| crystal | case | functional | remark | result |
|---|---|---|---|---|
| gaseous MoO(OEt)⁻ | triplet, anion of: ethoxooxomolybdenum | ωB97X-D3(BJ) | - | distance from the Mo centre to the nearest ligand O atom 1.703 Å; longest center-to-ligand Mo–O distance 1.919 Å; O–Mo–O valence angle 142 deg |
| gaseous MoO2Cl(OEt)⁻ | doublet, anion of: chloro(ethoxo)dioxomolybdenum | ωB97X-D3(BJ) | - | distance from the Mo centre to the nearest ligand O atom 1.711 Å; longest center-to-ligand Mo–O distance 1.946 Å; distance between the molybdenum and chlorine atoms 2.377 Å; smallest Cl–Mo–O bond angle 92 deg; ∠(Cl–Mo–O)_max 113 deg; smallest O–Mo–O bond angle 109 deg |
| gaseous MoO2Cl2(OH2)⁻ | doublet, in loosely held pieces, anion of: aquadichlorodioxomolybdenum | ωB97X-D3(BJ) | - | Mo-O distance (min.) 1.703 Å; Mo-Cl distance (min.) 2.342 Å |
| gaseous MoO(OMe) | name: methoxooxomolybdenum | ωB97X-D3(BJ) | - | distance from the Mo centre to the nearest ligand O atom 1.676 Å; longest center-to-ligand Mo–O distance 1.876 Å; O–Mo–O valence angle 142 deg |
| gaseous MoO2Cl2(AsH3)⁺ | doublet, cation of: (arsine)dichlorodioxomolybdenum | ωB97X-D3(BJ) | - | distance from the Mo centre to the nearest ligand O atom 1.643 Å; longest center-to-ligand Mo–O distance 1.714 Å; centre-to-ligand Mo–Cl distance 2.201 Å; distance between the molybdenum and arsenic atoms 3.752 Å; smallest As–Mo–Cl bond angle 119 deg; ∠(As–Mo–Cl)_max 121 deg |
| gaseous MoO2H⁺ | triplet, rearranged, cation of: hydridodioxomolybdenum | ωB97X-D3(BJ) | - | Mo-O distance (min.) 1.622 Å; distance between the molybdenum and hydrogen atoms 2.688 Å |
| gaseous MoO2Cl(OtBu)⁻ | doublet, anion of: (tert-butoxo)chlorodioxomolybdenum | ωB97X-D3(BJ) | - | distance from the Mo centre to the nearest ligand O atom 1.712 Å; longest center-to-ligand Mo–O distance 1.944 Å; distance between the molybdenum and chlorine atoms 2.377 Å; smallest Cl–Mo–O bond angle 92 deg; ∠(Cl–Mo–O)_max 113 deg; smallest O–Mo–O bond angle 109 deg |
| gaseous MoO2(acac)2⁻ | doublet, anion of: bis(acetylacetonato)dioxomolybdenum | ωB97X-D3(BJ) | - | distance from the Mo centre to the nearest ligand O atom 1.712 Å; longest center-to-ligand Mo–O distance 2.268 Å; smallest O–Mo–O bond angle 71 deg; largest angle subtended at Mo by two O atoms 171 deg |
| gaseous MoOCl(OtBu)⁻ | doublet, anion of: (tert-butoxo)chlorooxomolybdenum | ωB97X-D3(BJ) | - | distance from the Mo centre to the nearest ligand O atom 1.678 Å; longest center-to-ligand Mo–O distance 1.938 Å; distance between the molybdenum and chlorine atoms 2.353 Å; smallest Cl–Mo–O bond angle 118 deg; ∠(Cl–Mo–O)_max 120 deg; O–Mo–O valence angle 122 deg |
| gaseous MoO2(acac)2 | name: bis(acetylacetonato)dioxomolybdenum | ωB97X-D3(BJ) | - | distance from the Mo centre to the nearest ligand O atom 1.670 Å; longest center-to-ligand Mo–O distance 2.226 Å; smallest O–Mo–O bond angle 74 deg; largest angle subtended at Mo by two O atoms 165 deg |
| gaseous MoO2FCl⁺ | doublet, cation of: chlorofluorodioxomolybdenum | ωB97X-D3(BJ) | - | distance from the Mo centre to the nearest ligand O atom 1.638 Å; longest center-to-ligand Mo–O distance 1.794 Å; distance between the molybdenum and fluorine atoms 1.786 Å; distance between the molybdenum and chlorine atoms 2.161 Å; angle subtended at Mo by Cl and F 113 deg; smallest Cl–Mo–O bond angle 109 deg |
| Mo(110) under a methylated silica monolayer that faces it with 4 metal-bound oxygens per Si8O12 cell | low-k insulator, modelled | r2SCAN+rVV10 | an idealized interface | minimum interatomic distance between Mo and O 2.13 Å; minimum interatomic distance between Mo and Si 3.35 Å; work function including the monolayer's own dipole 2.89 eV; Bader charge of the monolayer per cell -2.92 e |